r2SCAN predicts that Ba3Cu4Ga2 [C2/m, No. 12] has a real dielectric function ε_1(633 nm) of -4.8 and an imaginary part of the dielectric function at 633 nm of 13.
r2SCAN predicts that Mg4In4Sn5 [I4/m, No. 87] has a real dielectric function ε_1(633 nm) of -37 and an imaginary part of the dielectric function at 633 nm of 23.
r2SCAN gives AgIn3Sn2S8 [R3m, No. 160] a real dielectric function ε_1(633 nm) of 9.0 and an imaginary part of the dielectric function at 633 nm of 2.4.
r2SCAN gives La2NiPdGe4 [Amm2, No. 38] a real dielectric function ε_1(633 nm) of 2.4 and an imaginary part of the dielectric function at 633 nm of 15.
r2SCAN gives Cs2Au3Tl [Pmma, No. 51] a real dielectric function ε_1(633 nm) of 2.3 and an imaginary part of the dielectric function at 633 nm of 18.
r2SCAN gives CaAl [Pmmn, No. 59] a real dielectric function ε_1(633 nm) of -5.4 and an imaginary part of the dielectric function at 633 nm of 19.
r2SCAN predicts that Ca2YS3 [Immm, No. 71] has a real dielectric function ε_1(633 nm) of 0.59 and an imaginary part of the dielectric function at 633 nm of 0.68.
r2SCAN gives CoPt4 [I4/m, No. 87] a real dielectric function ε_1(633 nm) of -13 and an imaginary part of the dielectric function at 633 nm of 30.
r2SCAN gives ScCo2Si3 [C2/m, No. 12] a real dielectric function ε_1(633 nm) of 6.6 and an imaginary part of the dielectric function at 633 nm of 17.
r2SCAN+rVV10 predicts that La4BiSb2P [P2/m] has a real dielectric function ε_1(633 nm) of 7.9 and an imaginary part of the dielectric function at 633 nm of 8.4.
r2SCAN gives Sr2Pd4SnSb3 [P-4m2, No. 115] a real dielectric function ε_1(633 nm) of -7.3 and an imaginary part of the dielectric function at 633 nm of 8.5.
r2SCAN predicts that Mg4In3 [P6_3/m, No. 176] has a real dielectric function ε_1(633 nm) of -37 and an imaginary part of the dielectric function at 633 nm of 15.
r2SCAN predicts that AuSn3 [I-42m, No. 121] has a real dielectric function ε_1(633 nm) of -29 and an imaginary part of the dielectric function at 633 nm of 33.
r2SCAN gives AgAu5Sb6 [C2/m, No. 12] a real dielectric function ε_1(633 nm) of -23 and an imaginary part of the dielectric function at 633 nm of 17.
r2SCAN predicts that CaPt2Al [P6_3/mmc, No. 194] has a real dielectric function ε_1(633 nm) of -4.8 and an imaginary part of the dielectric function at 633 nm of 7.8.
r2SCAN predicts that LaTc2C2 [Fddd] has a real dielectric function ε_1(633 nm) of 2.2 and an imaginary part of the dielectric function at 633 nm of 22.
r2SCAN gives VRh2Pt [Ama2] a real dielectric function ε_1(633 nm) of 3.8 and an imaginary part of the dielectric function at 633 nm of 69.
r2SCAN predicts that ScMgRh4 [F-43m] has a real dielectric function ε_1(633 nm) of -18 and an imaginary part of the dielectric function at 633 nm of 32.
r2SCAN predicts that MgCu2Ge [Cmcm] has a real dielectric function ε_1(633 nm) of -8.1 and an imaginary part of the dielectric function at 633 nm of 21.
r2SCAN gives Sr3In2Ge [Cmcm, No. 63] a real dielectric function ε_1(633 nm) of 4.8 and an imaginary part of the dielectric function at 633 nm of 18.
r2SCAN gives MgIrSn3 [C2/m, No. 12] a real dielectric function ε_1(633 nm) of 3.5 and an imaginary part of the dielectric function at 633 nm of 21.
r2SCAN+rVV10 predicts that La6SiSb2Se3 [C2/m, No. 12] has a real dielectric function ε_1(633 nm) of 7.2 and an imaginary part of the dielectric function at 633 nm of 6.0.
r2SCAN gives La2CuZn [Fm-3m, No. 225] a real dielectric function ε_1(633 nm) of -2.1 and an imaginary part of the dielectric function at 633 nm of 19.
r2SCAN gives Zr3Cu2Zn [P4/mmm, No. 123] a real dielectric function ε_1(633 nm) of -1.7 and an imaginary part of the dielectric function at 633 nm of 20.